DFT results

## Cr₈InY₇Te₈O₄₈ [P1̄, No. 2], (0001) surface plane
r²SCAN+U results
VBM depth below vacuum: 6.18 eV

## Nb₃B₄ [Immm, No. 71], dilute solid solution of iridium
r2SCAN meta-GGA results
dilute heat of solution of Ir: 0.86 eV
solution energy of Ir at the solubility limit: 1.37 eV
V(cell with one Ir solute) − V(pristine cell): -2.5 Å³

## YLa₃O [Pm3̄m, No. 221]
r²SCAN+rVV10 results
incompressibility: 55 GPa

## ZnZr₄O₂ [Cmcm, No. 63], (130) surface plane
r2SCAN meta-GGA results
surface energy: 1.52 J/m2